Q: What does harmonic transition-state theory on optB88-vdW//rev-vdW-DF2 give for the reaction O2* → 2 O* on Ru(0001) precovered with 1.3 chd per nm² (1.59 nm² cell, chd: 1,3-cyclohexadiene) (remark: the same calculation in rev-vdW-DF2 missed its lab check on clean surfaces' barriers; the search may have missed a lower arrangement of the layer; the saddle is mainly another motion than the bond's breaking)?
A: The log10 of the reverse rate constant in s⁻¹ at 300 °C, per site at unit coverages is -19.1.